Simulation summary

r2SCAN meta-GGA run on a-InGaZnO4 cooled at a rate of 270 × 10¹² K/s, O atom (bonded to 2 In and 2 Ga at 1.85 to 2.48 Å), non-defective cell, melt-quench realization 6 (remark: such values missed their lab check; a learned potential made the glass) finished: ¹⁷O quadrupole coupling C_Q (eQV_zz/h) = -2.02 MHz, electric-field-gradient (EFG) asymmetry η = 0.70